Simulation summary

[transition-state theory on r²SCAN+rVV10] single Ru adatom on a pseudomorphic Pt overlayer two atomic layers thick on Ru(0001) (remark: not checked against measurements; the adatom is metastable, as it's lower once it enters or rearranges the surface; the added element's arrangement is assumed): hop frequency per pathway in the easiest direction at 25 °C = 3.1e+09 s⁻¹, hop frequency per pathway in the easiest direction at 100 °C = 1.2e+10 s⁻¹, hop frequency per pathway in the easiest direction at 250 °C = 5.4e+10 s⁻¹
[transition-state theory on r²SCAN+rVV10] Cu self-adatom on Cu(100) in the presence of 0.25 ML Cl (remark: not checked against measurements; the added element's arrangement is assumed; the prefactor is assumed, and may be tenfold off): hop frequency per pathway in the easiest direction at 25 °C = 7.5e+06 s⁻¹, hop frequency per pathway in the easiest direction at 100 °C = 1.5e+08 s⁻¹, hop frequency per pathway in the easiest direction at 250 °C = 4.6e+09 s⁻¹, hop frequency per pathway in the easiest direction at 400 °C = 3.4e+10 s⁻¹